Relaxed structures from a DFT study of the reaction MoOCl3* → MoOCl2* + Cl* on Mo(110) precovered with 10.7 O per nm²

They can include metastable forms and reference structures, such as a clean host or a free molecule. Learned potentials proposed many of the starting structures, and made any amorphous part.

A slab (Mo64O12), relaxed in rev-vdW-DF2 with the first 32 atoms held:
76
Lattice="10.9074 0 0 -3.6358 10.2836 0 0 0 22.5" pbc="T T F"
Mo 0 0 6
Mo 2.727 0 6
Mo 5.454 0 6
Mo 8.181 0 6
Mo -0.909 2.571 6
Mo 1.818 2.571 6
Mo 4.545 2.571 6
Mo 7.272 2.571 6
Mo -1.818 5.142 6
Mo 0.909 5.142 6
Mo 3.636 5.142 6
Mo 6.363 5.142 6
Mo -2.727 7.713 6
Mo 0 7.713 6
Mo 2.727 7.713 6
Mo 5.454 7.713 6
Mo 0.909 1.285 8.226
Mo 3.636 1.285 8.226
Mo 6.363 1.285 8.226
Mo 9.089 1.285 8.226
Mo 0 3.856 8.226
Mo 2.727 3.856 8.226
Mo 5.454 3.856 8.226
Mo 8.181 3.856 8.226
Mo -0.909 6.427 8.226
Mo 1.818 6.427 8.226
Mo 4.545 6.427 8.226
Mo 7.272 6.427 8.226
Mo -1.818 8.998 8.226
Mo 0.909 8.998 8.226
Mo 3.636 8.998 8.226
Mo 6.363 8.998 8.226
Mo 4.583 2.546 10.446
Mo 1.841 10.264 10.41
Mo 1.863 2.548 10.481
Mo 7.287 2.546 10.464
Mo -0.891 2.556 10.482
Mo -1.803 5.133 10.483
Mo 0.938 5.13 10.489
Mo 3.665 5.126 10.465
Mo 6.374 5.13 10.49
Mo -2.718 7.706 10.489
Mo 0.022 7.709 10.473
Mo 2.756 7.708 10.457
Mo 5.481 7.694 10.46
Mo -3.61 10.263 10.476
Mo -0.872 10.272 10.488
Mo 4.562 10.263 10.47
Mo 3.787 1.16 12.643
Mo 1.855 6.311 12.649
Mo 3.626 9.015 12.584
Mo 1.023 1.197 12.732
Mo 6.418 1.28 12.669
Mo 9.224 1.313 12.656
Mo 2.906 3.715 12.725
Mo 0.127 3.762 12.727
Mo 5.563 3.845 12.659
Mo 8.29 3.852 12.725
Mo -0.857 6.325 12.737
Mo 4.536 6.425 12.74
Mo 7.33 6.405 12.739
Mo 0.992 8.841 12.665
Mo -1.762 8.876 12.732
Mo 6.368 9.013 12.754
O 2.449 0.278 13.843
O 10.455 0.36 13.902
O 1.491 2.824 13.889
O 6.842 2.833 13.86
O 9.591 2.899 13.9
O 0.503 5.411 13.885
O 3.166 5.383 13.861
O 5.87 5.45 13.873
O 8.644 5.469 13.942
O -0.354 7.981 13.889
O 4.866 8.125 13.862
O 7.7 8.059 13.919
